rev-vdW-DF2 predicts that the band of the skeletal bend at CH bonded to two C and two Mo (2 modes per cell) at the reacting site after the step RuCp2 → Ru(C5H5)* + C5H5* on bare Mo(110) surface (1.1 nm² cell) (remark: such values missed their lab check in r2SCAN+rVV10; the product may have lower forms) has a harmonic wavenumber (intensity-weighted mean) of 553 cm-1. r2SCAN+rVV10 predicts that the band of the bend of NH bonded to Mo and N (mixed with the motion of the slab's own bonds; the lower in wavenumber of 2 such; 2 modes per cell) at the reacting site after the step N-MoF5* + N2H4 → N-MoF4(NHNH2)* + HF (earlier: MoF6 binds at N-H and loses F as HF; one surface proton had also moved) on NH₂/NH-terminated β-Si₃N₄(0001) (6.0 NH₂ nm⁻², 6.0 NH nm⁻²) (1.5 nm² cell) (remark: such values missed their lab check in r2SCAN+rVV10; the product may have lower forms; less sure, as it couples to atoms that were held) has a harmonic wavenumber (intensity-weighted mean) of 686 cm-1. r2SCAN+rVV10 predicts that the band of the bend of OH bonded to Si (mixed with the Si-O stretch of OH bonded to Si; the 3rd highest in wavenumber of 3 such; 2 modes per cell) at the reacting site after the step O-H* + Si(nPr)(OMe)3 → O-Si(OMe)3* + C3H8 on α-cristobalite SiO₂(101) slab bearing 4.9 single silanols (≡Si-OH) per square nanometer of surface (1.6 nm² cell) (remark: such values missed their lab check in r2SCAN+rVV10; the product may have lower forms) has a harmonic wavenumber (intensity-weighted mean) of 906 cm-1. r2SCAN+rVV10 gives the band of the bend of OH bonded to two Ir (mixed with the skeletal bend at CH bonded to two C and Ru; the lower in wavenumber of 2 such; one mode per cell) at the reacting site after the step Ru(EtCp)2 → C14H17Ru* + H* (Ru(EtCp)2 dissociates at a C-H bond of an ethyl's CH3) on Ir(111), with a quarter layer of O in fcc hollows (2×2) (1.0 nm² cell) (remark: such values missed their lab check in r2SCAN+rVV10; the product may have lower forms) a harmonic wavenumber of 601 cm-1 and a harmonic wavenumber with D in place of H of 459 cm-1.